Calculated properties

Rh deposition on a Rh(111) substrate by thermal ALD with sequential CpRh(η2-C2H4)2 and (CH3)2NNH2 exposures, doses: 10 Pa for 2 s then 100 Pa for 10 s, with 5 s purges / a mean-field microkinetic model on optB88-vdW//rev-vdW-DF2 (worse than guessing on published processes) (remark: this model missed its lab check; the model has no sink for the precursor's carbon, so any that stays limits growth; self-limited growth, with solid C favoured) / net Rh growth per cycle (400 °C): 0.40 atoms/nm²